First-principles data

monoclinic Pd$_2$Fe$_2$Zr$_3$As$_4$ (Pm, no. 6) / DFT (r2SCAN) / elastic stiffness C11 183 GPa / elastic stiffness C12 93.1 GPa / elastic stiffness C13 72.5 GPa / elastic stiffness C22 188 GPa / elastic stiffness C23 91.3 GPa / elastic stiffness C33 217 GPa
Y7Al (Fm-3m) / DFT (r2SCAN) / elastic stiffness C11 59.6 GPa / elastic stiffness C12 33.9 GPa / elastic stiffness C44 37.8 GPa